ordered Ge<sub>0.25</sub>Si<sub>0.75</sub> (No. 160), (0001) plane strained biaxially by -1.5% | GFN1-xTB (tight binding) | V/N: 22.1 Å³ per atom
PtSnSe<sub>4</sub>, sheet, isotropic in-plane strain of +1% | PBEsol | VBM depth below vacuum: 5.51 eV
HfVCN (No. 123) | PBE | formation energy per atom: -0.92 eV/atom
cadmium zirconate (No. 161), -3% axial strain in the [1-100] direction | MACE-MPA-0 (machine-learned potential) | energy relative to the unstrained structure: 6.646 meV/atom | uniaxial tensile stress (negative in compression): -5.208 GPa
PdPt<sub>3</sub>GeSi<sub>3</sub> (No. 6) | PBE | V/N: 15.8 Å³ per atom
SnGeS4 (I-4) | mBJ (remark: doubtful) | hole conductivity effective mass (directional harmonic mean): 0.822 m₀
Sn<sub>2</sub>In<sub>3</sub>Ag<sub>3</sub> (No. 25) | TPSS | N(E) within ~0.2 eV of E<sub>F</sub>: 0.369 states/eV per atom
ordered Ca<sub>0.5</sub>Sr<sub>0.5</sub>O<sub>2</sub> (No. 97), -1.5% axial strain in the [001] direction | vdW-DF2 | V/N: 13.5 Å³ per atom
HfNbC2 (P4/mmm) | r2SCAN | formation energy per atom: -0.90 eV/atom
Al4P2AsSb (R3m) | PBE | V/N: 23.7 Å³ per atom
Ti<sub>2</sub>PbSrO<sub>6</sub> (No. 25) | PBEsol (remark: doubtful) | average electron effective mass: 0.66 m₀
Hf2SnSiO8 (I-4m2) | PBE | length of lattice vector a: 6.747 angstrom | lattice parameter c: 6.417 angstrom | density ρ: 7.183 g/cm3 | average nearest-neighbour interatomic distance: 1.852 angstrom | minimum distance from Si to its nearest neighbors: 1.659 angstrom | distance from Si to its farthest first-shell neighbor: 1.659 angstrom